[LAK on r2SCAN geometries] amorphous indium gallium zinc oxide with an atomic ratio of In:Ga:Zn = 3:2:1, O atom (bonded to 3 In and 1 Zn; to 3 In and 2 Zn without the defect; 2.19 Å from the defect) at an O vacancy holding one H (charge +1; as H on metal; the missing O was bonded to 2 In, 1 Ga and 1 Zn; nearest metals Ga at 1.8 Å, Zn at 2.1 Å, In at 2.2 Å, In at 2.5 Å and In at 3.4 Å) (remark: such values missed their lab check; a learned potential made the glass): quadrupole coupling C_Q of ¹⁷O = -3.16 MHz
[LAK on r2SCAN geometries] amorphous GaZnO_x (Ga/Zn = 1/2), O atom (bonded to 1 Ga and 2 Zn; 2.78 Å from the defect) at an O vacancy (charge 0; the missing O was bonded to 1 Ga and 3 Zn; nearest metals Zn at 1.4 Å, Ga at 1.7 Å, Zn at 1.9 Å, Zn at 2.4 Å and Zn at 3.4 Å) (remark: such values missed their lab check; a learned potential made the glass): quadrupole coupling C_Q of ¹⁷O = 4.44 MHz
[DFT (r2SCAN)] amorphous InZnO_x (In/Zn = 1/1), O atom (bonded to 4 In; 3.28 Å from the defect) at interstitial H (charge -1; as H on metal; nearest metals In at 1.8 Å, Zn at 2.6 Å, In at 3.1 Å, Zn at 3.1 Å and Zn at 3.1 Å) (remark: such values missed their lab check; a learned potential made the glass; usually not the lowest form at this charge): quadrupole coupling C_Q of ¹⁷O = 2.89 MHz, field-gradient asymmetry η = 0.88
[HSE06 on r2SCAN geometries] amorphous InGaO_x (In/Ga = 1/5), O atom (bonded to 3 Ga; to 4 Ga without the defect; 2.93 Å from the defect) at an O vacancy holding two H (charge +2; as one H on metal and a hydroxyl; the missing O was bonded to 3 Ga; nearest metals Ga at 1.8 Å, Ga at 2.1 Å, Ga at 2.1 Å, Ga at 3.1 Å and Ga at 3.6 Å) (remark: such values missed their lab check; a learned potential made the glass): quadrupole coupling C_Q of ¹⁷O = 5.72 MHz
[HSE06 on r2SCAN geometries] amorphous InGaO_x (In/Ga = 1/2), O atom (bonded to 1 In and 2 Ga; 2.72 Å from the defect) at an O vacancy holding one H (charge -1; as H on metal; the missing O was bonded to 1 In and 3 Ga; nearest metals Ga at 1.4 Å, Ga at 2.0 Å, Ga at 2.3 Å, In at 3.1 Å and Ga at 3.3 Å) (remark: such values missed their lab check; a learned potential made the glass; metals trap two of the electrons, and in HSE06 such forms are almost never as stable as charge +1): quadrupole coupling C_Q of ¹⁷O = 4.81 MHz
[DFT (r2SCAN)] amorphous indium gallium zinc oxide with an atomic ratio of In:Ga:Zn = 3:1:1, O atom (bonded to 2 In and 2 Zn; 2.95 Å from the defect) at an O vacancy (charge +2; the missing O was bonded to 3 In and 1 Zn; nearest metals In at 2.2 Å, In at 2.4 Å, Zn at 2.7 Å, In at 2.7 Å and Zn at 2.9 Å) (remark: such values missed their lab check; a learned potential made the glass): quadrupole coupling C_Q of ¹⁷O = 3.33 MHz, field-gradient asymmetry η = 0.64
[DFT (r2SCAN)] amorphous GaZnO_x (Ga/Zn = 1/1), O atom (bonded to 2 Ga and 1 Zn at 1.87 to 1.95 Å), melt-quench model no. 7, without defects (remark: such values missed their lab check; a learned potential made the glass): quadrupole coupling C_Q of ¹⁷O = 5.50 MHz, field-gradient asymmetry η = 0.48
[HSE06 on r2SCAN geometries] amorphous In-Ga-Zn oxide (In:Ga:Zn = 2:1:2), O atom (bonded to 2 In and 2 Zn; 3.05 Å from the defect) at an O vacancy with one H 2.2 Å away (charge -1; as H on metal; the missing O was bonded to 3 In and 1 Ga; the metals nearest to the vacant site are Ga at 1.6 Å, In at 2.2 Å, In at 2.5 Å, In at 2.5 Å and Ga at 3.4 Å) (remark: such values missed their lab check; a learned potential made the glass; it may ionize in a larger cell; metals trap two of the electrons, and in HSE06 such forms are almost never as stable as charge +1): quadrupole coupling C_Q of ¹⁷O = 1.33 MHz
[HSE06 on r2SCAN geometries] amorphous indium gallium zinc oxide with an atomic ratio of In:Ga:Zn = 1:4:1, O atom (bonded to 1 In, 2 Ga and 1 Zn at 1.94 to 2.12 Å), melt-quench model no. 8, without defects (remark: such values missed their lab check; a learned potential made the glass; the sign means little, as η is near 1): quadrupole coupling C_Q of ¹⁷O = 3.97 MHz
[LAK on r2SCAN geometries] amorphous indium gallium zinc oxide with an atomic ratio of In:Ga:Zn = 2:3:1, O atom (bonded to 1 In and 2 Ga; 3.30 Å from the defect) at interstitial H (charge -1; as H on metal; nearest metals Ga at 1.5 Å, Ga at 2.4 Å, Ga at 2.8 Å, Ga at 3.1 Å and Ga at 3.3 Å) (remark: such values missed their lab check; a learned potential made the glass; usually not the lowest form at this charge; includes a lasting rearrangement of the glass): quadrupole coupling C_Q of ¹⁷O = -4.94 MHz
[HSE06 on r2SCAN geometries] amorphous InZnO_x (In/Zn = 1/2), O atom (bonded to 1 In and 3 Zn; 3.66 Å from the defect) at interstitial H (charge +1; as a hydroxyl; nearest metals Zn at 2.2 Å, In at 2.5 Å, In at 2.7 Å, Zn at 2.8 Å and Zn at 2.9 Å) (remark: such values missed their lab check; a learned potential made the glass): quadrupole coupling C_Q of ¹⁷O = -2.20 MHz
[LAK on r2SCAN geometries] amorphous indium gallium zinc oxide with an atomic ratio of In:Ga:Zn = 5:1:3, O atom (neighbours Ga at 1.88 Å (which has 3 O), In at 2.05 Å (5 O), In at 2.18 Å (6 O); 2.96 Å from the defect) at an O vacancy (charge 0; the missing O was bonded to 1 In, 1 Ga and 1 Zn; nearest metals Ga at 1.4 Å, Zn at 1.6 Å, In at 2.1 Å, Zn at 3.3 Å and Zn at 3.4 Å) (remark: such values missed their lab check; a learned potential made the glass): quadrupole coupling C_Q of ¹⁷O = 4.62 MHz, field-gradient asymmetry η = 0.48
[DFT (r2SCAN)] amorphous In-Zn oxide (In:Zn = 2:1), O atom (bonded to 2 In and 2 Zn at 1.95 to 2.21 Å), defect-free, quenched sample 5 (remark: such values missed their lab check; a learned potential made the glass): quadrupole coupling C_Q of ¹⁷O = 1.64 MHz, field-gradient asymmetry η = 0.69
[HSE06 on r2SCAN geometries] amorphous indium gallium zinc oxide with an atomic ratio of In:Ga:Zn = 1:1:2, O atom (bonded to 2 In, 1 Ga and 1 Zn at 1.86 to 2.44 Å), melt-quench model no. 7, without defects (remark: such values missed their lab check; a learned potential made the glass; the sign means little, as η is near 1): quadrupole coupling C_Q of ¹⁷O = 2.78 MHz
[HSE06 on r2SCAN geometries] amorphous InZnO_x (In/Zn = 1/5), O atom (bonded to 3 In and 1 Zn; 2.95 Å from the defect) at an O vacancy holding two H (charge +2; as one H on metal and a hydroxyl; the missing O was bonded to 2 In and 2 Zn; nearest metals Zn at 1.8 Å, In at 2.4 Å, In at 2.4 Å, Zn at 2.8 Å and Zn at 3.6 Å) (remark: such values missed their lab check; a learned potential made the glass): quadrupole coupling C_Q of ¹⁷O = 2.59 MHz
[DFT (r2SCAN)] amorphous indium gallium zinc oxide with an atomic ratio of In:Ga:Zn = 5:1:6, O atom (bonded to 2 In and 2 Zn at 1.98 to 2.25 Å), melt-quench model no. 7, without defects (remark: such values missed their lab check; a learned potential made the glass): quadrupole coupling C_Q of ¹⁷O = -1.40 MHz, field-gradient asymmetry η = 0.70